Calculated properties

Within r2SCAN, Ti2Pd2Au (space group Cmcm) is found to have an absorption of a small sphere in water (400 to 700 nm) of 12 μm²/μm³ and an absorption of a small sphere in water (700 to 1350 nm) of 5.4 μm²/μm³.

trigonal Ti3MoAs4 (space group P-3m1) was studied in r2SCAN, where its net moment equals 0.00 μB/atom.

Within r2SCAN, Ni12GaB5 (space group Immm) is found to have a nearest neighbours (B–B) of 1.78 Å, a nearest neighbours (Ni–B) of 1.97 Å and a nearest neighbours (Ni–Ga) of 2.40 Å.

La3CoGaS7 (space group P63) was studied in r2SCAN, where its largest spin moment within a sphere equals 2.41 μB and its best other order less best altermagnet equals -12 meV per magnetic atom.

tetragonal Mg14ZnCoO16 (space group P4/mmm) was studied in r²SCAN+U shifted to the HSE06 gap, where its refractive index at 589 nm (across c) equals 1.74 and its refractive index at 589 nm (along c) equals 1.75.

rhombohedral SrMg2Al9 (space group R-3m) was studied in r2SCAN, where its colour CIELAB (L*) equals 90, its colour CIELAB (a*) equals 1, its colour CIELAB (b*) equals -1 and its colour CIELAB (C*) equals 1.

Within r2SCAN, orthorhombic Tl2Ba2CuO6 (space group Cmce) is found to have a shear modulus of 39.9 GPa, a Young's modulus of 102 GPa, a Poisson ratio of 0.28, a density of 7.92 g/cm³, a hydrostatic bulk modulus of 77.5 GPa and a universal anisotropy index of 0.04. In experiments on Tl2Ba2CuO6 (I4/mmm), the density is 8.06 g/cm³.

monoclinic Tl2TbScTe4 (space group P2/m) was studied in r²SCAN+rVV10, where its nearest neighbours (Sc–Te) equals 2.97 Å, its nearest neighbours (Tb–Te) equals 3.07 Å and its nearest neighbours (Tl–Te) equals 3.37 Å.

monoclinic CrPt8Cu2 (space group C2/m) was studied in r2SCAN, where its nearest neighbours (Pt–Cu) equals 2.66 Å, its nearest neighbours (Pt–Pt) equals 2.69 Å and its nearest neighbours (Cr–Pt) equals 2.70 Å.

tetragonal La4Ni4Bi3Sb5 (space group P-4m2) was studied in r²SCAN+rVV10, where its states at Fermi level with spin-orbit coupling equals 0.60 per eV per atom.

tetragonal YSc2ZnN (space group P4/mmm) was studied in r2SCAN, where its bulk modulus equals 102 GPa.

Within r2SCAN, Cu10Hg3Zn2Sn5S20 (space group C2) is found to have an electron density of states mass of 0.054 m_e, an effective density of conduction states at 300 K of 3.2e+17 per cm³, a distance to the next conduction band of 0.66 eV, a hole mass of 1.2 m_e, a hole density of states mass of 2.2 m_e and an effective density of valence states at 300 K of 8.5e+19 per cm³.

TaMnFe4 (space group F-43m) was studied in r2SCAN, where its bulk modulus equals 172 GPa.

Within r2SCAN, cubic Sr4Ru6O18Cl (space group I23) is found to have a volume of 13.7 Å³/atom.

Within r²SCAN+U, orthorhombic Mg2MnO3 (space group Immm) is found to have a bulk over shear modulus of 1.55, a longitudinal sound speed of 8.47 km/s, a transverse sound speed of 4.98 km/s, a mean sound speed of 5.52 km/s, a Debye temperature of 766 K and a minimum lattice thermal conductivity of 2.2 W/(m K).

Within HSE06, monoclinic CsNiPaTe3 (space group P21/m) is found to have a sizes of the largest moments within atomic spheres (Ni) of 0.86 μB and a sizes of the largest moments within atomic spheres (Pa) of 0.72 μB.

Within r²SCAN+SOC, tetragonal Fe3Au2 (space group I4/mmm) is found to have a spin magnetisation of 1.45 T.

tetragonal Sr4SbAsO (space group I4mm) was studied in r²SCAN+rVV10, where its bulk modulus equals 47 GPa.

Within r2SCAN, Li8HgAl2 (space group R-3m) is found to have an electrons per atom (filled shells, Hg 5d) of 10, a band centre from the Fermi level (filled shells, Hg 5d) of -7.56 eV, an electrons per atom (filled shells, Al 3p) of 3.0 and a band centre from the Fermi level (filled shells, Al 3p) of -1.51 eV.

Within r2SCAN, trigonal BaLaAu2Zn2 (space group P-3m1) is found to have a mean Bader basin volume (Ba) of 28.8 Å³, a mean Bader basin volume (La) of 22.1 Å³, a mean Bader basin volume (Au) of 31.4 Å³ and a mean Bader basin volume (Zn) of 20.2 Å³.

Within r²SCAN+SOC, BiKrF7 (space group P21/c) is found to have a valence spin splitting of 0.00 meV, a valence spin splitting coefficient α of 0.00 eV Å, a conduction spin splitting of 0.00 meV and a conduction spin splitting coefficient α of 0.00 eV Å.

Within r²SCAN+U shifted to the HSE06 gap, rhombohedral Mg2UMoO6 (space group R3) is found to have a refractive index at 589 nm (across c) of 2.35 and a refractive index at 589 nm (along c) of 2.39.

Within HSE06, triclinic C15H24N2O4 (space group P1) is found to have a theoretical least direct gap of 5.27 eV and a theoretical band gap with spin-orbit coupling of 5.13 eV.

Within r²SCAN shifted to the HSE06 gap, triclinic Ag2Cr3TaS8 (space group P1) is found to have a theoretical onset above band gap of 0.31 eV, an onset of direct absorption at 10 per μm of 2.17 eV, a direct absorption at 589 nm of 7.3 per μm and an efficiency of an ideal solar cell 0.5 μm thick by direct absorption of 22.9 %.

C8H6BrN3O2 (space group P-1) was studied in r²SCAN+rVV10 shifted to the HSE06 gap, where its refractive index at long wavelengths equals 1.82, its electronic permittivity equals 3.33, its refractive index at 589 nm equals 1.88, its birefringence at long wavelengths equals 0.552, its birefringence at 589 nm equals 0.630 and its Abbe number equals 19.

Within r²SCAN+rVV10, monoclinic Ba8NiAu2 (space group C2/m) is found to have a field gradient Vzz (Ni) of 2.08 ×10²¹ V/m², a field gradient's asymmetry (Ni) of 0.42, a quadrupole coupling size (Ni) of 8.13 MHz and a highest NQR line (Ni) of 4.18 MHz.

Within r2SCAN, orthorhombic Y3Ga3Ge2 (space group Cmcm) is found to have a volume of 21.5 Å³/atom.

Within r2SCAN, hexagonal TmPtSn (space group P-62m) is found to have a mean Bader charge (Tm) of 1.69 e, a mean Bader charge (Pt) of -1.78 e and a mean Bader charge (Sn) of 0.09 e.

triclinic C12H11N3O2 (space group P-1) was studied in r²SCAN+rVV10, where its elastic constant (C45) equals -3.1 GPa, its elastic constant (C46) equals -0.9 GPa and its elastic constant (C56) equals -2.2 GPa.

Within r2SCAN, rhombohedral La6WO12 (space group R-3) is found to have a hole mass (in the ab plane) of 4.5 m_e and a hole mass (along c) of 10 m_e.

Within r2SCAN, tetragonal MgCoPd6 (space group P4/mmm) is found to have an energy of formation of -0.22 eV/atom.

orthorhombic Y5As4Te (space group Immm) was studied in r²SCAN+rVV10, where its unscreened plasma energy of free electrons equals 3.24 eV, its least unscreened plasma energy over polarisations equals 2.74 eV, its lowest plasmon equals 1.05 eV, its width of clear window above plasmon equals 0.45 eV, its sunlight absorbed by an opaque piece equals 64 % and its daylight through a 10 nm film equals 43 %.